HSE run on cubic NaCaCdAs [F-43m, no. 216] finished: ρ = 4.228 g/cc, mean nearest-neighbour (NN) spacing = 3.173 Å, lattice parameter a = 7.327 Å, mean distance between the arsenic site and the 8 closest atoms = 3.173 Å
HSE run on tetragonal Na2TlPSe4 [I-42m, no. 121] (remark: doubtful: the cell is unstable against strain in DFT) finished: single-crystal elastic constant C11 = 41.38 GPa, single-crystal elastic constant C12 = 14.82 GPa, single-crystal elastic constant C13 = 13.90 GPa, single-crystal elastic constant C33 = 25.50 GPa, single-crystal elastic constant C44 = 6.49 GPa
GGA-PBEsol run on tetragonal CsBiF4 [P4/mmm, no. 123] finished: single-crystal elastic constant C33 = 99.95 GPa, single-crystal elastic constant C44 = 18.00 GPa, Poisson's ratio νH in the Hill approximation = 0.310, polycrystalline longitudinal sound velocity = 3.856 km s⁻¹, transverse elastic wave velocity in the polycrystal = 2.023 km s⁻¹, elastic Debye temperature θD = 254.5 K
GGA-PBEsol run on monoclinic MgTa2O6 [C2/m, no. 12] finished: Hill shear modulus = 48.14 GPa, Hill-averaged Young's modulus = 127.0 GPa, Poisson's ratio νH in the Hill approximation = 0.319, polycrystalline longitudinal sound velocity = 5.013 km s⁻¹, transverse elastic wave velocity in the polycrystal = 2.583 km s⁻¹
r²SCAN run on monoclinic CsRbP2F8 [C2, no. 5] finished: elastic Debye temperature θD = 153.7 K
MACE-MPA-0 (machine-learned potential) run on TiPd3Zn2 [P4/mmm] finished: Hill shear modulus = 51.44 GPa, Hill-averaged Young's modulus = 136.9 GPa, single-crystal elastic constant C11 = 189.2 GPa, single-crystal elastic constant C12 = 97.01 GPa, single-crystal elastic constant C13 = 113.0 GPa, single-crystal elastic constant C33 = 191.0 GPa
GGA-PBEsol run on orthorhombic Ra3CaO4 [Cmmm, no. 65] (remark: doubtful) finished: mh* (harmonic average over directions) = 0.862 mₑ
GGA-PBEsol run on tetragonal NaBiS2 [I41/amd, no. 141] finished: ρ = 5.369 g/cc, mean nearest-neighbour (NN) spacing = 2.807 Å, lattice parameter a = 5.611 Å, length of lattice vector c = 11.64 Å, mean distance between the bismuth site and the 2 closest atoms = 2.807 Å